Computed values

Calculations on monoclinic Ba<sub>2</sub>InF<sub>7</sub> (P2<sub>1</sub>/c) with r2SCAN meta-GGA yield a theoretical density of 5.40 g cm⁻³, a signed distance to the hull of all other phases (positive above) of 4 meV/atom and a cohesive energy of 4.95 eV/atom. Calculations on tetragonal Nb<sub>4</sub>Si<sub>3</sub> (I4/mcm) with r2SCAN meta-GGA yield a theoretical density of 6.83 g cm⁻³, a signed distance to the hull of all other phases (positive above) of 43 meV/atom, a cohesive energy of 6.33 eV/atom and a DOS at the Fermi level of 0.43 per eV per atom. Calculations on Ni2Ga2O5 (P-1) with r²SCAN+U yield a theoretical density of 6.20 g cm⁻³. With r2SCAN meta-GGA, we obtain for orthorhombic LaNbSn<sub>2</sub> (Cmcm) a theoretical density of 7.13 g cm⁻³, a signed distance to the hull of all other phases (positive above) of 67 meV/atom, a cohesive energy of 4.76 eV/atom and a DOS at the Fermi level of 0.54 per eV per atom. Calculations on trigonal Al<sub>6</sub>ON<sub>3</sub> (P3m1) with r2SCAN meta-GGA yield a theoretical density of 2.86 g cm⁻³, a signed distance to the hull of all other phases (positive above) of 180 meV/atom, a cohesive energy of 5.23 eV/atom and a DOS at the Fermi level of 0.14 per eV per atom. With r²SCAN+rVV10, we obtain for trigonal WBi (P3m1) a theoretical density of 12.70 g cm⁻³, a signed distance to the hull of all other phases (positive above) of 50 meV/atom, a cohesive energy of 5.42 eV/atom and a DOS at the Fermi level of 0.27 per eV per atom. With r2SCAN meta-GGA, we obtain for monoclinic Fe<sub>2</sub>Co<sub>2</sub>B (P2<sub>1</sub>/m) a theoretical density of 7.97 g cm⁻³, a signed distance to the hull of all other phases (positive above) of 30 meV/atom, a cohesive energy of 5.21 eV/atom and a DOS at the Fermi level of 0.36 per eV per atom. With r²SCAN+rVV10, we obtain for Mg3TiSe5 (P21/m) a theoretical density of 4.46 g cm⁻³, a cohesive energy of 4.04 eV/atom and a DOS at the Fermi level of 0.031 per eV per atom. Calculations on Ni5B3 (I4/mcm) with r2SCAN meta-GGA yield a theoretical density of 8.02 g cm⁻³, a signed distance to the hull of all other phases (positive above) of 38 meV/atom, a cohesive energy of 5.48 eV/atom and a DOS at the Fermi level of 0.45 per eV per atom. Calculations on Fe2HfSe4 (C2/m) with r²SCAN+rVV10 yield a theoretical density of 7.21 g cm⁻³, a signed distance to the hull of all other phases (positive above) of 272 meV/atom, a cohesive energy of 4.51 eV/atom and a DOS at the Fermi level of 0.30 per eV per atom. Calculations on CdO (Fm-3m) with r2SCAN meta-GGA yield a theoretical density of 8.18 g cm⁻³, a signed distance to the hull of all other phases (positive above) of -339 meV/atom and a cohesive energy of 3.21 eV/atom. In the lab, it shows a density of 8.238 g/cm³ (monteponite, calculated from X-ray cell) and a cohesive energy of 148 kcal/mol (six-coordinate structure). Calculations on MnCoNi2Al2 (P4/mmm) with r2SCAN meta-GGA yield a theoretical density of 6.65 g cm⁻³, a signed distance to the hull of all other phases (positive above) of 69 meV/atom, a cohesive energy of 4.56 eV/atom and a DOS at the Fermi level of 0.38 per eV per atom. Calculations on tetragonal ScWCu<sub>2</sub>C (I4/mmm) with r2SCAN meta-GGA yield a theoretical density of 9.21 g cm⁻³, a signed distance to the hull of all other phases (positive above) of 241 meV/atom, a cohesive energy of 5.54 eV/atom and a DOS at the Fermi level of 0.32 per eV per atom. Calculations on orthorhombic CrAgGe<sub>2</sub> (Amm2) with r2SCAN meta-GGA yield a theoretical density of 6.65 g cm⁻³, a signed distance to the hull of all other phases (positive above) of 46 meV/atom, a cohesive energy of 3.49 eV/atom and a DOS at the Fermi level of 0.18 per eV per atom. With r²SCAN+rVV10, we obtain for orthorhombic Ru<sub>3</sub>Se<sub>5</sub>F<sub>2</sub> (Pca2<sub>1</sub>) a theoretical density of 7.30 g cm⁻³, a signed distance to the hull of all other phases (positive above) of 50 meV/atom, a cohesive energy of 4.39 eV/atom and a DOS at the Fermi level of 0.23 per eV per atom. With r2SCAN meta-GGA, we obtain for tetragonal Ir<sub>2</sub>MnSn (I-4m2) a theoretical density of 14.95 g cm⁻³, a signed distance to the hull of all other phases (positive above) of 225 meV/atom, a cohesive energy of 5.32 eV/atom and a DOS at the Fermi level of 0.79 per eV per atom.